DFT results

harmonic transition-state theory on optB88-vdW//rev-vdW-DF2 gives the reaction Al(CH3)* → Al* + CH3* on Al/Rh-terminated RhAl(110) precovered with 15.8 Al per nm² (1.01 nm² cell) (remark: the same calculation in rev-vdW-DF2 missed its lab check on clean surfaces' barriers; the surface itself rearranges) a log10 of the forward rate constant in s⁻¹ (200 °C) of 2.8, a log10 of the forward rate constant in s⁻¹ (300 °C) of 4.4, a log10 of the forward rate constant in s⁻¹ (400 °C) of 5.5 and a log10 of the backward rate constant in s⁻¹ (300 °C, per site at unit coverages) of 6.2. DFT-LDA predicts that a bilayer of α-In2Se3-type In2Te3 (fourfold side down) on α-In2Se3-type In2Te3 (fourfold side up) sliding from AcBbA BaAcB to AcBbA CbBaC stacking (sites lettered from the bottom, anions in capitals) (remark: not checked against measurements; a change to the β form may be easier than sliding) has a sliding barrier (out of AcBbA CbBaC stacking) of 40.31 meV per unit cell, a sliding barrier per area (out of AcBbA CbBaC stacking) of 2.560 meV/Å² and a sliding barrier (out of AcBbA BaAcB stacking) of 21.87 meV per unit cell. ωB97X-D3(BJ) gives the product complex of the gas-phase protolysis InCp + HBr → InBr + CpH (singlet) an entropy at 298 K and 1 bar relative to the separated reactants of -112.1 J/(mol K) and a total Hirshfeld charge on the first reactant's atoms of 0.30 e. one-shot HSE06 on r2SCAN+rVV10 orbitals and geometries predicts that a free-standing (0001) film of 10 cation layers cut from wurtzite (P63mc) ZnO (2×2 cell, with 2 × (F⁻ added on the positive face and H⁺ added on the negative face) per 36 Å² cell) (remark: this method missed its lab check; sensitive to the arrangement of H; the k-mesh can miss a band edge) has an ionisation energy (from the bulk band edge, polarization's positive face) of 8.20 eV and an ionisation energy (from the bulk band edge, polarization's negative face) of 5.72 eV.